First-principles data

1. Pd2FeCo (space group Imm2): PBEsol atomic volume 13.0 Å3/atom
2. UNiBi2 (space group P4/nmm, No. 129): HSE06 (remark: not the ground state; doubtful: it includes the strain energy of another functional's geometry) formation energy -0.44 eV atom⁻¹
3. La2Fe2O3S2 (space group I4/mmm, No. 139), -2.4% uniaxial deformation along [110]: PBEsol net magnetic moment μ 0.80 μ_B/atom
4. Mg2HgZnS4 (space group R3m, No. 160), R3m-ordered, unlike-pair fraction 10%: PET-OMat-S (machine-learned potential) formation energy -0.93 eV atom⁻¹